Computed values

MACE-MPA-0 (machine-learned potential) gives orthorhombic YCd2 (Cmcm) a lowest zone-center optical phonon frequency (negative if imaginary) of 41.32 cm⁻¹.